Computed values

Hf4ZrTiSn2 [I4/mmm] | PET-OMat-S (machine-learned potential) | modulus of rigidity (Hill average) 31.36 GPa | modulus of elasticity (Hill average) 85.46 GPa | elastic tensor component C11 165.8 GPa | elastic tensor component C12 50.37 GPa | elastic tensor component C13 93.15 GPa | elastic tensor component C33 127.6 GPa
Sr2Mg2SiGe [Pmc21] | PET-OMAD-S (machine-learned potential) | modulus of rigidity (Hill average) 32.31 GPa | modulus of elasticity (Hill average) 77.03 GPa | ω_max(Γ) of the simulation cell 263.7 1/cm | mixing enthalpy with respect to Pnma SrMgSi and Pnma SrMgGe -0.442 meV per atom | Poisson's ratio from the Hill-averaged bulk and shear moduli 0.192 | longitudinal wave speed cL in a polycrystal 4.847 km s⁻¹
CaRhAg [Imma] | MACE-MPA-0 (machine-learned potential) | modulus of rigidity (Hill average) 31.72 GPa | modulus of elasticity (Hill average) 83.77 GPa | Poisson's ratio from the Hill-averaged bulk and shear moduli 0.321 | longitudinal wave speed cL in a polycrystal 4.167 km s⁻¹ | transverse acoustic velocity vT in polycrystalline form 2.141 km s⁻¹ | Debye characteristic temperature from elastic data 262.7 K
AlIrF6 [R-3] | r²SCAN | modulus of rigidity (Hill average) 43.69 GPa | modulus of elasticity (Hill average) 103.7 GPa | ω_max(Γ) of the simulation cell 674.7 1/cm | mixing enthalpy with respect to R-3c IrF3 and R-3c AlF3 39.90 meV per atom | longitudinal wave speed cL in a polycrystal 4.301 km s⁻¹ | transverse acoustic velocity vT in polycrystalline form 2.670 km s⁻¹
Al4NAs2P [P3m1] | PET-MAD-S 1.6 (machine-learned potential) | modulus of rigidity (Hill average) 37.91 GPa | modulus of elasticity (Hill average) 99.52 GPa | elastic tensor component C11 128.4 GPa | elastic tensor component C12 73.69 GPa | elastic tensor component C13 52.56 GPa | elastic tensor component C33 186.4 GPa
SrZrRh2 [P4/mmm] | PET-OMat-S (machine-learned potential) | modulus of rigidity (Hill average) 37.32 GPa | modulus of elasticity (Hill average) 98.80 GPa | elastic tensor component C11 165.8 GPa | elastic tensor component C12 65.05 GPa | elastic tensor component C13 55.69 GPa | elastic tensor component C33 157.5 GPa
TiV3Mo2C3 [P3m1] | MACE-MPA-0 (machine-learned potential) | modulus of rigidity (Hill average) 90.25 GPa | modulus of elasticity (Hill average) 241.6 GPa | elastic tensor component C11 425.6 GPa | elastic tensor component C12 157.5 GPa | elastic tensor component C13 164.6 GPa | elastic tensor component C33 417.6 GPa
Mg2Zr3O8 [C2/m] | GGA-PBEsol | modulus of rigidity (Hill average) 42.67 GPa | modulus of elasticity (Hill average) 114.8 GPa | Poisson's ratio from the Hill-averaged bulk and shear moduli 0.345 | longitudinal wave speed cL in a polycrystal 6.339 km s⁻¹ | transverse acoustic velocity vT in polycrystalline form 3.086 km s⁻¹